First-principles data

Calculations on CmPt2 [Fd-3m] with WC yield an electronic DOS in a window of about ±0.4 eV centered on the Fermi energy of 0.612 states/eV per atom, a spin polarization around the Fermi energy of -14.10 % and a largest atomic spin magnetic moment of 6.657 μB.
With r2SCAN-L, we obtain for MgPdAg4Au2 [Fmmm] an electronic DOS in a window of about ±0.4 eV centered on the Fermi energy of 0.326 states/eV per atom.
With GGA-PBEsol, we obtain for Al replacing Si (site 1 of 3) in Ti3Mo2Si3C8 [P3m1] (doped with 8.33% aluminum) an electronic DOS in a window of about ±0.4 eV centered on the Fermi energy of 0.346 states/eV per atom.
Calculations on Fe7Co [Pmmm] with GGA-PBEsol yield an electronic DOS in a window of about ±0.4 eV centered on the Fermi energy of 0.866 states/eV per atom, a spin polarization around the Fermi energy of 23.66 % and a largest atomic spin magnetic moment of 2.528 μB.
Calculations on a neutral W vacancy (site 1 of 3) in VW3Se8 [Pmm2] (24-atom cell) with r2SCAN+D3(BJ) yield an electronic DOS in a window of about ±0.4 eV centered on the Fermi energy of 0.313 states/eV per atom.
With r²SCAN, we obtain for Ti replacing Ge in Hf3Ge2 [P4/mbm] (substitution level 1/12) an electronic DOS in a window of about ±0.4 eV centered on the Fermi energy of 0.609 states/eV per atom.
With r²SCAN, we obtain for Ti replacing Ta in Ta3Co [Pm-3n] (substitution level 1/24) an electronic DOS in a window of about ±0.4 eV centered on the Fermi energy of 0.658 states/eV per atom.
With r²SCAN, we obtain for Au replacing Zn in La2Zn2In3 [P21/m] (substitution level 1/8) (remark: doubtful: the average over energy may be far from the value at the Fermi level itself, and can even change the other way) an electronic DOS in a window of about ±0.4 eV centered on the Fermi energy of 0.471 states/eV per atom.
Calculations on Nb substituting for Mo in MoNi2Si3 [R3m] (1 in 4) with BEEF-vdW yield an electronic DOS in a window of about ±0.4 eV centered on the Fermi energy of 0.434 states/eV per atom.
Calculations on Nb replacing W in ZrWCoSi2 [I-4m2] (substitution level 1/5) with GGA-PBEsol yield an electronic DOS in a window of about ±0.4 eV centered on the Fermi energy of 0.863 states/eV per atom, a spin polarization around the Fermi energy of -15.56 %, a net spin magnetisation per cell of 6.061 μB and a largest atomic spin magnetic moment of 0.943 μB.
Calculations on a neutral Ru monovacancy in Sr2RuGa3 [P63/mmc] (36-atom supercell) with r²SCAN yield an electronic DOS in a window of about ±0.4 eV centered on the Fermi energy of 0.588 states/eV per atom.
With r2SCAN+SOC, we obtain for In replacing Au (12-fold site) in MgAu5Al [P4/mmm] (substitution level 1/20) (remark: doubtful) an electronic DOS in a window of about ±0.4 eV centered on the Fermi energy of 0.258 states/eV per atom.
Calculations on Ge substituting for Al (8-fold site) in HfNi4Al3 [R-3m] (1 in 12) with SOGGA yield an electronic DOS in a window of about ±0.4 eV centered on the Fermi energy of 0.548 states/eV per atom.
Calculations on Ag replacing Nb (site 1 of 2) in NbRh [Pmma] (substitution level 1/12) with GGA-PBEsol yield an electronic DOS in a window of about ±0.4 eV centered on the Fermi energy of 0.845 states/eV per atom.
Calculations on neutral interstitial vanadium in PtV2Se6 [C2/m] (27-atom supercell) with TM yield an electronic DOS in a window of about ±0.4 eV centered on the Fermi energy of 0.468 states/eV per atom, a spin polarization around the Fermi energy of 41.35 %, a net spin magnetisation per cell of 10.95 μB and a largest atomic spin magnetic moment of 1.824 μB.
With OFR2, we obtain for Cd substituting for Ge in Hf4Co7Ge6 [Im-3m] (8.33% Cd) an electronic DOS in a window of about ±0.4 eV centered on the Fermi energy of 0.440 states/eV per atom.